Computed values

| formula | case | functional | remark | result |
|---|---|---|---|---|
| B on Si's site with added H near the interface of SiO2 on Si(001) (model 3) | 3.5 Å into the Si from interface 1 | TASK | one site in one model; the same calculation in HSE06 missed its lab check | 0/-1 CTL with respect to the VBM of Si 0.74 eV |
| P on Si's site near the interface of Si4O5N2 on Si(001) | 1.0 Å into the Si from interface 1 | TASK | one site in one model; a metastable level in HSE06; the same calculation in HSE06 missed its lab check | +1/0 CTL with respect to the VBM of Si 0.99 eV; 0/-1 CTL with respect to the VBM of Si 0.87 eV |
| O vacancy with added H and OH near the interface of HfO2/SiO2 on Si(001) | 0.1 Å into the amorphous SiO2 from interface 1, the upper (001) face of silicon against SiO2 | HISS | one site in one model; one charge is only metastable; a lower structure may be missing; the same calculation in HSE06 missed its lab check | +2/0 CTL with respect to the VBM of Si -0.10 eV; +1/0 CTL with respect to the VBM of Si -0.36 eV |